First-principles data

[DFT-PBEsol] GdVO4 (I41/amd): max. atomic spin moment ms = 6.876 μ_B
[N12-SX] Sr2MnZnO2SeS (P3m1), m/n superlattice, m = 2, n = 2: max. atomic spin moment ms = 4.317 μ_B, median optical excitation energy = 7.676 eV
[rev-vdW-DF2] MnPtSe4 (C2/m): max. atomic spin moment ms = 2.823 μ_B
[hybrid DFT (HSE06)] CsMnBr3 (P63/mmc) (remark: not the ground state): max. atomic spin moment ms = 4.657 μ_B; vs expt.: ordered moment = 3.5 μB (CsNiCl3 type, for Mn, 4.5 K)
[LDA+U] NpO2F2, sheet, two layers, parallel, O over O: max. atomic spin moment ms = 1.132 μ_B
[hybrid DFT (HSE06)] LaCmBr3Cl3 (P-6), 1 + 1 superlattice: max. atomic spin moment ms = 6.788 μ_B
[BLYP+U+SOC] AmI3 (P6_3/m): max. atomic spin moment ms = 5.646 μ_B, max. abs. orbital moment on a single atom = 2.278 μ_B
[DFT-PBEsol] CoPd2InSb (P-6m2) (remark: doubtful): max. atomic spin moment ms = 0.202 μ_B
[LAK] Sr2FeRuO6 (Fm-3m): max. atomic spin moment ms = 4.099 μ_B
[hybrid DFT (HSE06)] CsGdSe2 (R-3m): max. atomic spin moment ms = 7.035 μ_B
[HSE06+D3(BJ)] ordered Hf0.5Ti0.5Br1.5Cl1.5 (P31m), m/n superlattice, m = 1, n = 1 (remark: doubtful): max. atomic spin moment ms = 0.004 μ_B
[DFT (r2SCAN)] CeAuSi (P6_3mc): max. atomic spin moment ms = 0.683 μ_B